DFT results

1. orthorhombic Ru4IrCu3Al6 (space group Amm2), +1.5% biaxial strain parallel to (001): r2SCAN meta-GGA maximum distance from Al to its first-shell neighbors 3.198 Å, ε⊥ (normal to the (001) plane) -1.133 %
2. La2GaAlO6 (space group C2/m), -0.5% biaxial strain in the (001) plane: DFT-LDA maximum distance from Al to its first-shell neighbors 1.883 Å, ε⊥ (normal to the (001) plane) 0.327 %
3. orthorhombic Nb3Al5 (space group Pmmm), -0.75% biaxial strain parallel to (001): DFT (PBEsol) maximum distance from Al to its first-shell neighbors 3.026 Å, ε⊥ (normal to the (001) plane) 0.671 %
4. orthorhombic Ti3Al5 (space group Pmmm), +2% biaxial strain parallel to (010): DFT (PBEsol) maximum distance from Al to its first-shell neighbors 2.937 Å, ε⊥ (normal to the (010) plane) -1.513 %
5. AlTaO4 (space group C2/c), +0.75% biaxial strain in the (001) plane: DFT (PBEsol) maximum distance from Al to its first-shell neighbors 1.837 Å, ε⊥ (normal to the (001) plane) -0.803 %
6. orthorhombic TaAlF5 (space group Immm), +4.5% biaxial strain parallel to (001): PBE+D3(BJ) maximum distance from Al to its first-shell neighbors 1.875 Å, ε⊥ (normal to the (001) plane) -0.803 %
7. monoclinic In2AlP2As (space group Cm), uniaxially strained by +2% along [010]: DFT (PBEsol) maximum distance from Al to its first-shell neighbors 2.453 Å, mean lateral strain ε_lat -0.563 %
8. monoclinic ScInAl2N4 (space group P2/m), +1% biaxial strain parallel to (001): DFT (PBE) maximum distance from Al to its first-shell neighbors 2.143 Å, ε⊥ (normal to the (001) plane) -0.352 %
9. monoclinic Ga2Al2P3As (space group Pm), +2.4% biaxial strain parallel to (100): DFT (PBEsol) maximum distance from Al to its first-shell neighbors 2.437 Å, ε⊥ (normal to the (100) plane) -1.170 %
10. orthorhombic InAlAsN (space group Pmm2): DFT (PBE) maximum distance from Al to its first-shell neighbors 1.905 Å
11. monoclinic Ga5AlN3Sb3 (space group Pm), -1% biaxial strain parallel to (010): DFT (PBE) maximum distance from Al to its first-shell neighbors 1.976 Å
12. Cs2AlGaS4 (space group C2), -2.4% biaxial strain in the (001) plane: r2SCAN meta-GGA maximum distance from Al to its first-shell neighbors 2.257 Å, ε⊥ (normal to the (001) plane) 0.907 %